Computed values

Within r2SCAN, Y4ZnGe3 (space group Pmm2) is found to have a field gradient Vzz (Zn) of 1.81 ×10²¹ V/m², a field gradient's asymmetry (Zn) of 0.91, a quadrupole coupling size (Zn) of 5.33 MHz and a highest NQR line (Zn) of 1.43 MHz.

Within r2SCAN, La2SbS5Br (space group Pnma) is found to have a formation energy of -1.63 eV per atom.